Calculated properties

| compound | symmetry | case | theory | frequency of the lowest Γ-point optical mode (negative values denote imaginary frequencies) [cm^-1] |
|---|---|---|---|---|
| YAl2 | Fd-3m | - | WC | 158.7 |
| FeCo3Pt2 | P3m1, trigonal | - | PET-OMat-S (machine-learned potential) | 17.21 |
| ordered CuSn0.5Si0.5O3 | R3, rhombohedral | - | MACE-MPA-0 (machine-learned potential) | 66.64 |
| Fe2PCl | P-4m2, tetragonal | - | PET-OMat-S (machine-learned potential) | 101.9 |
| Ag2Cu2Cl3Br | Pmm2 | - | MACE-MPA-0 (machine-learned potential) | -89.80 |
| Al3P2As | Pmm2, orthorhombic | +3.6% shear, axes [001] and [100] | PET-MAD-S 1.6 (machine-learned potential) | 76.94 |
| Ga2B3N3Sb2 | Cm, monoclinic | - | PET-MAD-S 1.6 (machine-learned potential) | -423.5 |
| InN (indium(III) nitride) | - | (0001) biaxial strain, ε = +1% | GFN1-xTB (tight binding) | 67.57 |